HSE gives NaPb₂SbS₄ [C2, No. 5] a computed E_gap of 0.7 eV.